First-principles data

With r2SCAN meta-GGA, we obtain for HgO2Zn (C2/c, #15) a smallest first-neighbour distance of mercury of 2.011 Å and a first-shell Hg bond distance (max.) of 2.011 Å.
Calculations on Cu4GeHg2S8Si (Pm, #6) with HSE06 hybrid DFT yield a smallest first-neighbour distance of mercury of 2.543 Å and a first-shell Hg bond distance (max.) of 2.591 Å.
With HSE06 hybrid DFT, we obtain for Cu2HgS4Si (Pc, #7) a smallest first-neighbour distance of mercury of 2.530 Å and a first-shell Hg bond distance (max.) of 2.562 Å.
With r2SCAN meta-GGA, we obtain for Cl6HgPdTl2 (C2/m, #12) a smallest first-neighbour distance of mercury of 2.318 Å and a first-shell Hg bond distance (max.) of 2.318 Å.
With HSE06+D3, we obtain for Br3Hg2I (Cm, #8) a smallest first-neighbour distance of mercury of 2.455 Å and a first-shell Hg bond distance (max.) of 2.625 Å.
Calculations on BeHgS2Se2Zn2 (P2, #3) with HSE06 hybrid DFT yield a smallest first-neighbour distance of mercury of 2.536 Å and a first-shell Hg bond distance (max.) of 2.603 Å.